Q: What does rev-vdW-DF2//r2SCAN+rVV10 give for the reaction C2H2(g) → C2H2* (addition to dangling bonds; one C atom bonds to each site) at the two atoms of one dimer (bare Ge and bare Ge) on otherwise chlorine-covered germanium (001)-(2×1) surface (surface cell area 2.56 nm²) (remark: r2SCAN+rVV10 missed its lab check on barriers)?
A: The activation barrier (from the adsorbed state) is 0.29 eV, the transition-state energy (relative to the separated reactants) is -0.49 eV and the reverse barrier is 1.31 eV.

Q: What does HSE06-D3(BJ)//r2SCAN+rVV10 give for the ligand transfer F* + SnCl4 → Cl* + SnFCl3, which hands Cl to a top La atom (originally bonded to 9 F) on (0001)-oriented LaF3 surface (surface unit cell of 1.33 nm²) (remark: r2SCAN+rVV10 missed its lab check on barriers; a lower path may exist)?
A: The activation barrier (from the adsorbed state) is 1.02 eV, the transition-state energy (relative to the separated reactants) is -0.30 eV, the reverse barrier (from the adsorbed products) is 0.88 eV and the overall barrier (largest rise from any state to a later one, desorption included) is 1.45 eV.

Task: estimate the HSE06-D3(BJ)//r2SCAN+rVV10 result for the etch step (*O)SiF3 + HF(g) + iPrOH(g) → *OH + CH3(CH(CH3)(OH))(g) + SiF4(g) (HF breaking the last Si-O back bond, with iPrOH as the proton's relay; once the site has reacted with 2 HF) on amorphous SiO2 slab terminated with OH at an areal density of 4.1 nm⁻² (reacting Si initially has nearest neighbors F at 1.56, 1.57 and 1.57 Å and O at 1.60 Å and loses its bond to the one at 1.60 Å, 1.45 nm² cell) (remark: r2SCAN+rVV10 missed its lab check on barriers; one patch of a glass that a learned potential made; one site of one small amorphous model; the products lie above the transition state; the saddle covers only part of the step; the surface is metastable, as it has a lower form).
Answer: activation barrier (from the adsorbed state) 0.37 eV, transition-state energy (relative to the separated reactants) -0.92 eV and overall barrier (largest rise from any state to a later one, desorption included) 1.15 eV

Task: estimate the r2SCAN+rVV10 result for the reaction O-H* + ZrCp(NMe2)3 → O-Zr(C5H5)(NMe2)2* + HNMe2 (first ligand exchange) on monoclinic ZrO2(-111), hydroxylated with 2.3 nm⁻² terminal OH, 2.3 nm⁻² bridging OH and 2.3 nm⁻² H2O (surface cell area 1.33 nm²) (remark: this method missed its lab check on barriers; a lower path may exist).
Answer: activation barrier (from the adsorbed state) 0.19 eV, transition-state energy (relative to the separated reactants) -0.90 eV and reverse barrier (from the adsorbed products) 0.44 eV

Task: estimate the HSE06-D3(BJ)//r2SCAN+rVV10 result for the etch step (*N)2SiF2 + HCl(g) → (*N)SiClF2 + *NH (HCl breaking the Si-N back bond; once the site has reacted with 1 HF) on amorphous Si3N4 with NH2 and NH surface densities of 4.3 and 4.3 nm⁻² (cleavage of the 1.71 Å bond of the Si initially coordinated by F at 1.59 and 1.60 Å and N at 1.71 and 1.73 Å, cell area 1.16 nm²) (remark: r2SCAN+rVV10 missed its lab check on barriers; a higher saddle may lie on the way; a proton is already shared or passed in the adsorbed state; its edge-sharing tetrahedra may be unusually reactive; one patch of a glass that a learned potential made; one site of one small amorphous model; the saddle covers only a later part of the step; the saddle may be that of another motion; the surface is metastable, as it has a lower form).
Answer: activation barrier (from the adsorbed state) 1.55 eV

Q: What does r2SCAN+rVV10 give for the reaction NMe2* → NMe* + CH3* (ligand's decomposition on a metal; following HNMe2 → NMe2* + H) on bare Cu(111) (0.88 nm² cell) (remark: not checked against measurements)?
A: The activation barrier is 1.75 eV and the reverse barrier is 1.48 eV.

Q: What does r2SCAN+rVV10 give for the etch step *Al + *OH + HCl(g) + H2O(g) → *Al-Cl + H2O(g) + H2O(g) (HCl turning OH into H2O, with H2O as the proton's relay) on alpha-Al2O3(0001) bearing 5.1 terminal OH/nm² and 5.1 bridging OH/nm² (1.37 nm² supercell) (remark: not checked against measurements; a higher saddle may lie on the way; the saddle covers only a later part of the step)?
A: The activation barrier (from the start of the path) is 0.29 eV, the transition-state energy (relative to the separated reactants) is -1.82 eV and the overall barrier (largest rise from any state to a later one, desorption included) is 1.87 eV.

Task: estimate the RPBE//r2SCAN+rVV10 result for the etch step *ZnF2 + *O + HF(g) + HF(g) → *ZnF2-F + *O-H + HF(g), where F is shared with Zn and Zn (HF splitting its H-F bond over ZnF2 and O, with a second HF as the proton's relay) on fluorinated wurtzite ZnO(0001), with 5.6 bridging F per nm² (1.08 nm² cell) (remark: not checked against measurements; a barrierless path may exist; a higher saddle may lie on the way; the polar slab has an unscreened field; the saddle covers only a later part of the step).
Answer: activation barrier (from the adsorbed state) 0.58 eV and transition-state energy (relative to the separated reactants) -0.39 eV